Calculated properties

We ran r2SCAN molecular dynamics on one impact of a neutral 50 eV Ar atom on clean MgO(100) surface (incident along the normal, aimed at a point 0.1 Å from the middle of the widest gap between the top atoms, on a line that passes 1.40 Å from O at the top and 1.45 Å from Mg at the top, slab at 0 K) (remark: not checked against measurements; one trajectory, not a mean) and found that its z_top − z_Ar for the Ar that stays, relaxed, with z_top the host's highest atom is -0.4 Å, its distance from the Ar that stays to the nearest Mg atom (after relaxing) is 2.39 Å, its number of original slab bonds still broken between the remaining atoms after relaxation is 6 and its count of newly formed bonds among the remaining slab atoms after relaxation is 0.00.